Simulation summary

Nb2Ta2Zr (space group C2/m) | r²SCAN (remark: without LO-TO splitting) | top zone-centre optical mode: 153 cm⁻¹
In2Sn2Te5 (space group Cm) | LDA | D(E) averaged from about 0.2 eV below to about 0.2 eV above EF: 0.349 states/eV per atom
Al5N2P2Sb (space group Cm) | HISS | D(E) averaged from about 0.4 eV below to about 0.4 eV above EF: 0.081 states/eV per atom | alloy formation enthalpy from the Imm2 parent compounds Al5N2P3 and Al5N2Sb3: 20.52 meV/atom
Cu2S4V (space group P-42m), (001) plane strained biaxially by +2.4%, remaining dimensions unchanged | optB88-vdW | D(E) averaged from about 0.2 eV below to about 0.2 eV above EF: 0.820 states/eV per atom | energy relative to the unstrained structure: 7.778 meV/atom | average in-plane stress (tensile positive): 2.271 GPa